We ran collision-limit rate theory on ωB97M-V//ωB97X-D3(BJ) on the gas-phase oxidative addition CoCp(CO) + GeH4 → CoH(GeH3)Cp(CO) (remark: this method missed its lab check on rates; no saddle was found, and the real rate may be far lower; needs a change of spin, so may be far slower; may be far slower at low pressure) and found that its log10 of an upper bound on the rate constant in cm³ molecule⁻¹ s⁻¹ (100 °C, singlet path, high-pressure limit) is -9.5, its log10 of an upper bound on the rate constant in cm³ molecule⁻¹ s⁻¹ (200 °C, singlet path, high-pressure limit) is -9.5, its log10 of an upper bound on the rate constant in cm³ molecule⁻¹ s⁻¹ (300 °C, singlet path, high-pressure limit) is -9.5 and its log10 of an upper bound on the rate constant in cm³ molecule⁻¹ s⁻¹ (400 °C, singlet path, high-pressure limit) is -9.7.

When the homogeneous gas reaction in which RhHCl2 and BH3 swap ligands to yield RhH2Cl and BH2Cl is calculated with collision theory for hard spheres 5 Å across (remark: not checked against measurements; no saddle was found, and the real rate may be far lower; needs a change of spin, so may be far slower), the log10 of an upper bound on the rate constant in cm³ molecule⁻¹ s⁻¹ (100 °C, singlet path, high-pressure limit) is -9.2, the log10 of an upper bound on the rate constant in cm³ molecule⁻¹ s⁻¹ (200 °C, singlet path, high-pressure limit) is -9.2, the log10 of an upper bound on the rate constant in cm³ molecule⁻¹ s⁻¹ (300 °C, singlet path, high-pressure limit) is -9.1 and the log10 of an upper bound on the rate constant in cm³ molecule⁻¹ s⁻¹ (400 °C, singlet path, high-pressure limit) is -9.1.

We ran collision-limit rate theory on PW6B95-D3(BJ)//ωB97X-D3(BJ) on the gas-phase ligand exchange Ti(C2H5)F3 + Zn(C2H5)2 → Ti(C2H5)2F2 + Zn(C2H5)F (remark: not checked against measurements; no saddle was found, and the real rate may be far lower) and found that its log10 of an upper bound on the rate constant in cm³ molecule⁻¹ s⁻¹ (100 °C, high-pressure limit) is -21.9, its log10 of an upper bound on the rate constant in cm³ molecule⁻¹ s⁻¹ (200 °C, high-pressure limit) is -19.2, its log10 of an upper bound on the rate constant in cm³ molecule⁻¹ s⁻¹ (300 °C, high-pressure limit) is -17.5 and its log10 of an upper bound on the rate constant in cm³ molecule⁻¹ s⁻¹ (400 °C, high-pressure limit) is -16.3.

When the homogeneous gas reaction in which ScHCl2 and AlH3 swap ligands to yield ScH2Cl and AlH2Cl is calculated with collision-limit rate theory on CCSD(T)//ωB97X-D3(BJ) (remark: not checked against measurements; no saddle was found, and the real rate may be far lower; the pair may be trapped as a complex), the log10 of an upper bound on the rate constant in cm³ molecule⁻¹ s⁻¹ (100 °C, high-pressure limit) is -18.3, the log10 of an upper bound on the rate constant in cm³ molecule⁻¹ s⁻¹ (200 °C, high-pressure limit) is -16.2, the log10 of an upper bound on the rate constant in cm³ molecule⁻¹ s⁻¹ (300 °C, high-pressure limit) is -14.8 and the log10 of an upper bound on the rate constant in cm³ molecule⁻¹ s⁻¹ (400 °C, high-pressure limit) is -13.8.

We ran collision-limit rate theory on r2SCAN-D4//ωB97X-D3(BJ) on the protonolysis reaction WH3Cl2(g) + H2(g) → WH4Cl(g) + HCl(g) (remark: the same calculation in ωB97M-V missed its lab check on rates; no saddle was found, and the real rate may be far lower; a second search found a slower path, over a saddle; strong spin-orbit coupling is left out) and found that its log10 of an upper bound on the rate constant in cm³ molecule⁻¹ s⁻¹ (100 °C, high-pressure limit) is -28.7, its log10 of an upper bound on the rate constant in cm³ molecule⁻¹ s⁻¹ (200 °C, high-pressure limit) is -24.2, its log10 of an upper bound on the rate constant in cm³ molecule⁻¹ s⁻¹ (300 °C, high-pressure limit) is -21.3 and its log10 of an upper bound on the rate constant in cm³ molecule⁻¹ s⁻¹ (400 °C, high-pressure limit) is -19.3.

We ran collision-limit rate theory on r2SCAN-D4//ωB97X-D3(BJ) on the gas-phase ligand-exchange reaction Sc(N(CH3)2)3 + Al(CH3)3 → Sc(N(CH3)2)2(CH3) + Al(N(CH3)2)(CH3)2 (remark: not checked against measurements; no saddle was found, and the real rate may be far lower; the pair may be trapped as a complex) and found that its log10 of an upper bound on the rate constant in cm³ molecule⁻¹ s⁻¹ (100 °C, high-pressure limit) is -11.5, its log10 of an upper bound on the rate constant in cm³ molecule⁻¹ s⁻¹ (200 °C, high-pressure limit) is -10.9, its log10 of an upper bound on the rate constant in cm³ molecule⁻¹ s⁻¹ (300 °C, high-pressure limit) is -10.5 and its log10 of an upper bound on the rate constant in cm³ molecule⁻¹ s⁻¹ (400 °C, high-pressure limit) is -10.2.

When the protonolysis reaction ReCl5(g) + HCOOH(g) → Re(HCOO)Cl4(g) + HCl(g) is calculated with collision-limit rate theory on PBE0-D3(BJ)//ωB97X-D3(BJ) (remark: the same calculation in ωB97M-V missed its lab check on rates; no saddle was found, and the real rate may be far lower; strong spin-orbit coupling is left out), the log10 of an upper bound on the rate constant in cm³ molecule⁻¹ s⁻¹ (100 °C, high-pressure limit) is -12.1, the log10 of an upper bound on the rate constant in cm³ molecule⁻¹ s⁻¹ (200 °C, high-pressure limit) is -11.7, the log10 of an upper bound on the rate constant in cm³ molecule⁻¹ s⁻¹ (300 °C, high-pressure limit) is -11.5 and the log10 of an upper bound on the rate constant in cm³ molecule⁻¹ s⁻¹ (400 °C, high-pressure limit) is -11.3.

We ran collision-limit rate theory on CCSD(T)//ωB97X-D3(BJ) on the gas-phase ligand exchange MgCp2 + Al(CH3)3 → Mg(CH3)Cp + Al(CH3)2Cp (remark: not checked against measurements; no saddle was found, and the real rate may be far lower; one step's saddle wasn't found in DFT) and found that its log10 of an upper bound on the rate constant in cm³ molecule⁻¹ s⁻¹ (100 °C, high-pressure limit) is -21.9, its log10 of an upper bound on the rate constant in cm³ molecule⁻¹ s⁻¹ (200 °C, high-pressure limit) is -19.1, its log10 of an upper bound on the rate constant in cm³ molecule⁻¹ s⁻¹ (300 °C, high-pressure limit) is -17.2 and its log10 of an upper bound on the rate constant in cm³ molecule⁻¹ s⁻¹ (400 °C, high-pressure limit) is -15.9.

When the protonolysis reaction Sn(CH3O)Cl(g) + CH3OH(g) → Sn(CH3O)2(g) + HCl(g) is calculated with collision-limit rate theory on r2SCAN-D4//ωB97X-D3(BJ) (remark: the same calculation in ωB97M-V missed its lab check on rates; no saddle was found, and the real rate may be far lower), the log10 of an upper bound on the rate constant in cm³ molecule⁻¹ s⁻¹ (100 °C, high-pressure limit) is -19.5, the log10 of an upper bound on the rate constant in cm³ molecule⁻¹ s⁻¹ (200 °C, high-pressure limit) is -17.5, the log10 of an upper bound on the rate constant in cm³ molecule⁻¹ s⁻¹ (300 °C, high-pressure limit) is -16.2 and the log10 of an upper bound on the rate constant in cm³ molecule⁻¹ s⁻¹ (400 °C, high-pressure limit) is -15.3.

We ran collision-limit rate theory on PW6B95-D3(BJ)//ωB97X-D3(BJ) on the homogeneous gas reaction in which TaH2F3 and AlH3 swap ligands to yield TaH3F2 and AlH2F (remark: not checked against measurements; no saddle was found, and the real rate may be far lower; the pair may be trapped as a complex) and found that its log10 of an upper bound on the rate constant in cm³ molecule⁻¹ s⁻¹ (100 °C, high-pressure limit) is -9.4, its log10 of an upper bound on the rate constant in cm³ molecule⁻¹ s⁻¹ (200 °C, high-pressure limit) is -9.3, its log10 of an upper bound on the rate constant in cm³ molecule⁻¹ s⁻¹ (300 °C, high-pressure limit) is -9.3 and its log10 of an upper bound on the rate constant in cm³ molecule⁻¹ s⁻¹ (400 °C, high-pressure limit) is -9.2.

We ran collision-limit rate theory on ωB97M-V//ωB97X-D3(BJ) on the abstraction reaction of Al(CH3CH(CH3)O)(CH3)2 with Br in the gas phase, yielding Al(CH3CH(CH2)O)(CH3)2 and HBr (remark: no saddle was found, and the real rate may be far lower; the pair may be trapped as a complex) and found that its log10 of an upper bound on the rate constant in cm³ molecule⁻¹ s⁻¹ (100 °C, high-pressure limit) is -18.1, its log10 of an upper bound on the rate constant in cm³ molecule⁻¹ s⁻¹ (200 °C, high-pressure limit) is -15.9, its log10 of an upper bound on the rate constant in cm³ molecule⁻¹ s⁻¹ (300 °C, high-pressure limit) is -14.4 and its log10 of an upper bound on the rate constant in cm³ molecule⁻¹ s⁻¹ (400 °C, high-pressure limit) is -13.4.

We ran collision-limit rate theory on CCSD(T)//ωB97X-D3(BJ) on the homogeneous gas reaction in which Ga(C2H5)(CH3)2 and Al(CH3)3 swap ligands to yield Ga(CH3)3 and Al(C2H5)(CH3)2 (remark: not checked against measurements; no saddle was found, and the real rate may be far lower) and found that its log10 of an upper bound on the rate constant in cm³ molecule⁻¹ s⁻¹ (100 °C, high-pressure limit) is -10.3, its log10 of an upper bound on the rate constant in cm³ molecule⁻¹ s⁻¹ (200 °C, high-pressure limit) is -10.1, its log10 of an upper bound on the rate constant in cm³ molecule⁻¹ s⁻¹ (300 °C, high-pressure limit) is -10.0 and its log10 of an upper bound on the rate constant in cm³ molecule⁻¹ s⁻¹ (400 °C, high-pressure limit) is -9.9.

When the homogeneous gas reaction in which ZrHF3 and BH3 swap ligands to yield ZrH2F2 and BH2F is calculated with collision-limit rate theory on PW6B95-D3(BJ)//ωB97X-D3(BJ) (remark: not checked against measurements; no saddle was found, and the real rate may be far lower; the pair may be trapped as a complex), the log10 of an upper bound on the rate constant in cm³ molecule⁻¹ s⁻¹ (100 °C, high-pressure limit) is -19.6, the log10 of an upper bound on the rate constant in cm³ molecule⁻¹ s⁻¹ (200 °C, high-pressure limit) is -17.2, the log10 of an upper bound on the rate constant in cm³ molecule⁻¹ s⁻¹ (300 °C, high-pressure limit) is -15.7 and the log10 of an upper bound on the rate constant in cm³ molecule⁻¹ s⁻¹ (400 °C, high-pressure limit) is -14.6.

When the gas-phase ligand exchange Ni(tmeda)Cl2 + Al(C2H5)3 → Ni(tmeda)(C2H5)Cl + Al(C2H5)2Cl (tmeda: tetramethylethylenediamine) is calculated with collision-limit rate theory on PW6B95-D3(BJ)//ωB97X-D3(BJ) (remark: not checked against measurements; no saddle was found, and the real rate may be far lower; a ground state's spin is unsure), the log10 of an upper bound on the rate constant in cm³ molecule⁻¹ s⁻¹ (100 °C, high-pressure limit) is -12.4, the log10 of an upper bound on the rate constant in cm³ molecule⁻¹ s⁻¹ (200 °C, high-pressure limit) is -11.7, the log10 of an upper bound on the rate constant in cm³ molecule⁻¹ s⁻¹ (300 °C, high-pressure limit) is -11.2 and the log10 of an upper bound on the rate constant in cm³ molecule⁻¹ s⁻¹ (400 °C, high-pressure limit) is -10.9.

We ran collision-limit rate theory on ωB97M-V//ωB97X-D3(BJ) on the gas-phase protolysis Rh(CH3O)Cl2 + CH3OH → Rh(CH3O)2Cl + HCl (remark: this method missed its lab check on rates; no saddle was found, and the real rate may be far lower) and found that its log10 of an upper bound on the rate constant in cm³ molecule⁻¹ s⁻¹ (100 °C, high-pressure limit) is -14.6, its log10 of an upper bound on the rate constant in cm³ molecule⁻¹ s⁻¹ (200 °C, high-pressure limit) is -13.7, its log10 of an upper bound on the rate constant in cm³ molecule⁻¹ s⁻¹ (300 °C, high-pressure limit) is -13.1 and its log10 of an upper bound on the rate constant in cm³ molecule⁻¹ s⁻¹ (400 °C, high-pressure limit) is -12.7.

We ran collision theory for hard spheres 5 Å across on the insertion reaction In(CH3)3 + GeH2 → In(GeH2CH3)(CH3)2 in the gas phase (remark: not checked against measurements; no saddle was found, and the real rate may be far lower; may be far slower at low pressure) and found that its log10 of an upper bound on the rate constant in cm³ molecule⁻¹ s⁻¹ (100 °C, high-pressure limit) is -9.5, its log10 of an upper bound on the rate constant in cm³ molecule⁻¹ s⁻¹ (200 °C, high-pressure limit) is -9.5, its log10 of an upper bound on the rate constant in cm³ molecule⁻¹ s⁻¹ (300 °C, high-pressure limit) is -9.4 and its log10 of an upper bound on the rate constant in cm³ molecule⁻¹ s⁻¹ (400 °C, high-pressure limit) is -9.4.

We ran collision theory for hard spheres 5 Å across on the gas-phase insertion MoI4 + SiF2 → Mo(SiF2I)I3 (remark: not checked against measurements; no saddle was found, and the real rate may be far lower; may be far slower at low pressure) and found that its log10 of an upper bound on the rate constant in cm³ molecule⁻¹ s⁻¹ (100 °C, high-pressure limit) is -9.5, its log10 of an upper bound on the rate constant in cm³ molecule⁻¹ s⁻¹ (200 °C, high-pressure limit) is -9.5, its log10 of an upper bound on the rate constant in cm³ molecule⁻¹ s⁻¹ (300 °C, high-pressure limit) is -9.5 and its log10 of an upper bound on the rate constant in cm³ molecule⁻¹ s⁻¹ (400 °C, high-pressure limit) is -9.4.

We ran collision-limit rate theory on r2SCAN-D4//ωB97X-D3(BJ) on the gas-phase ligand exchange ScCp2Cl + SiH3N(CH3)2 → Sc(N(CH3)2)Cp2 + SiH3Cl (remark: not checked against measurements; no saddle was found, and the real rate may be far lower) and found that its log10 of an upper bound on the rate constant in cm³ molecule⁻¹ s⁻¹ (100 °C, high-pressure limit) is -23.5, its log10 of an upper bound on the rate constant in cm³ molecule⁻¹ s⁻¹ (200 °C, high-pressure limit) is -20.9, its log10 of an upper bound on the rate constant in cm³ molecule⁻¹ s⁻¹ (300 °C, high-pressure limit) is -19.2 and its log10 of an upper bound on the rate constant in cm³ molecule⁻¹ s⁻¹ (400 °C, high-pressure limit) is -18.0.

We ran collision-limit rate theory on PW6B95-D3(BJ)//ωB97X-D3(BJ) on the protonolysis reaction Mo(NH2)Cl3(g) + NH3(g) → Mo(NH2)2Cl2(g) + HCl(g) (remark: the same calculation in ωB97M-V missed its lab check on rates; no saddle was found, and the real rate may be far lower; the pair may be trapped as a complex) and found that its log10 of an upper bound on the rate constant in cm³ molecule⁻¹ s⁻¹ (100 °C, high-pressure limit) is -18.1, its log10 of an upper bound on the rate constant in cm³ molecule⁻¹ s⁻¹ (200 °C, high-pressure limit) is -16.3, its log10 of an upper bound on the rate constant in cm³ molecule⁻¹ s⁻¹ (300 °C, high-pressure limit) is -15.0 and its log10 of an upper bound on the rate constant in cm³ molecule⁻¹ s⁻¹ (400 °C, high-pressure limit) is -14.1.

When the protonolysis reaction Ga(OH)F2(g) + H2O(g) → Ga(OH)2F(g) + HF(g) is calculated with collision-limit rate theory on CCSD(T)//ωB97X-D3(BJ) (remark: the same calculation in ωB97M-V missed its lab check on rates; no saddle was found, and the real rate may be far lower), the log10 of an upper bound on the rate constant in cm³ molecule⁻¹ s⁻¹ (100 °C, high-pressure limit) is -12.3, the log10 of an upper bound on the rate constant in cm³ molecule⁻¹ s⁻¹ (200 °C, high-pressure limit) is -11.8, the log10 of an upper bound on the rate constant in cm³ molecule⁻¹ s⁻¹ (300 °C, high-pressure limit) is -11.4 and the log10 of an upper bound on the rate constant in cm³ molecule⁻¹ s⁻¹ (400 °C, high-pressure limit) is -11.1.

We ran collision theory for hard spheres 5 Å across on the gas-phase protolysis Sn(N(CH3)2)4 + HCOOH → Sn(N(CH3)2)3(HCOO) + HN(CH3)2 (remark: not checked against measurements; no saddle was found, and the real rate may be far lower) and found that its log10 of an upper bound on the rate constant in cm³ molecule⁻¹ s⁻¹ (100 °C, high-pressure limit) is -9.5, its log10 of an upper bound on the rate constant in cm³ molecule⁻¹ s⁻¹ (200 °C, high-pressure limit) is -9.4, its log10 of an upper bound on the rate constant in cm³ molecule⁻¹ s⁻¹ (300 °C, high-pressure limit) is -9.4 and its log10 of an upper bound on the rate constant in cm³ molecule⁻¹ s⁻¹ (400 °C, high-pressure limit) is -9.3.

We ran collision-limit rate theory on PW6B95-D3(BJ)//ωB97X-D3(BJ) on the homogeneous gas reaction in which HfH3Cl and AlH3 swap ligands to yield HfH4 and AlH2Cl (remark: not checked against measurements; no saddle was found, and the real rate may be far lower; the pair may be trapped as a complex) and found that its log10 of an upper bound on the rate constant in cm³ molecule⁻¹ s⁻¹ (100 °C, high-pressure limit) is -18.3, its log10 of an upper bound on the rate constant in cm³ molecule⁻¹ s⁻¹ (200 °C, high-pressure limit) is -16.4, its log10 of an upper bound on the rate constant in cm³ molecule⁻¹ s⁻¹ (300 °C, high-pressure limit) is -15.2 and its log10 of an upper bound on the rate constant in cm³ molecule⁻¹ s⁻¹ (400 °C, high-pressure limit) is -14.3.

When the gas-phase protolysis Ir(acac)(CO)2 + (CH3)3CNH2 → Ir((CH3)3CNH)(CO)2 + Hacac (Hacac: acetylacetone (enol), acac: acetylacetonate) is calculated with collision-limit rate theory on ωB97M-V//ωB97X-D3(BJ) (remark: this method missed its lab check on rates; no saddle was found, and the real rate may be far lower), the log10 of an upper bound on the rate constant in cm³ molecule⁻¹ s⁻¹ (100 °C, high-pressure limit) is -26.5, the log10 of an upper bound on the rate constant in cm³ molecule⁻¹ s⁻¹ (200 °C, high-pressure limit) is -22.7, the log10 of an upper bound on the rate constant in cm³ molecule⁻¹ s⁻¹ (300 °C, high-pressure limit) is -20.2 and the log10 of an upper bound on the rate constant in cm³ molecule⁻¹ s⁻¹ (400 °C, high-pressure limit) is -18.5.

We ran collision-limit rate theory on r2SCAN-D4//ωB97X-D3(BJ) on the gas-phase protolysis In(OH)Cl2 + H2O → In(OH)2Cl + HCl (remark: the same calculation in ωB97M-V missed its lab check on rates; no saddle was found, and the real rate may be far lower) and found that its log10 of an upper bound on the rate constant in cm³ molecule⁻¹ s⁻¹ (100 °C, high-pressure limit) is -20.8, its log10 of an upper bound on the rate constant in cm³ molecule⁻¹ s⁻¹ (200 °C, high-pressure limit) is -18.4, its log10 of an upper bound on the rate constant in cm³ molecule⁻¹ s⁻¹ (300 °C, high-pressure limit) is -16.8 and its log10 of an upper bound on the rate constant in cm³ molecule⁻¹ s⁻¹ (400 °C, high-pressure limit) is -15.7.